First-principles data

Within SOGGA11-X, TlCu2BSe4 [#82] (remark: doubtful: it includes the strain energy of another functional's geometry) is found to have an E_mix (ref. CuBSe2 and CuTlSe2, both I-42d) of 19.50 meV/atom.